ordered In<sub>0.25</sub>Al<sub>0.75</sub>P (P-43m), Cu<sub>In</sub>, an ordered alloy, in the growth that favours it most, with chemical potentials relative to the elements of -0.08 eV for Cu and -0.54 eV for In / r2SCAN with HSE06 band edges (remark: not checked against measurements) / formation energy at the VBM for charge state +1: 1.66 eV / formation energy at the VBM for charge state 0: 1.86 eV / formation energy at the VBM for charge state -1: 2.68 eV / formation energy at the VBM for charge state -2: 4.01 eV / formation energy with the Fermi level at midgap: 1.48 eV
non-crystalline HfSiO<sub>4</sub>, reaction Hf-O + HBr → Hf-Br + H-O of one molecule with one Hf-O bond, at one 2.17 Å bond picked as typical, with the attacked Hf bonded to 6 O, and the leaving O to 3 Hf at angles of 104° and 121° to the bond / r2SCAN+rVV10 (remark: a learned potential made the glass; other bonds change too; the molecule falls apart with no barrier) / reaction-energy zero-point correction ΔZPE (free gas and pristine glass as reference): 0.15 eV